Computed values

Nb2Co7 [C2/m], (001) surface, 5.8 Å film; r²SCAN (remark: doubtful); workfunction 4.80 eV
(110)-oriented HfTi2C2N surface [I4mm], slab thickness = 4.4 Å; HSE03+SOC (remark: doubtful); workfunction 2.97 eV
TaTiSi2, (11-20) film, about 7 Å thick ({110} on the underlying cubic axes), with Ge for the outermost Si; r²SCAN+rVV10 (remark: doubtful); workfunction 4.75 eV
TiV2Cr [P4/mmm], (110) surface, 8.3 Å film; HSE; workfunction 4.65 eV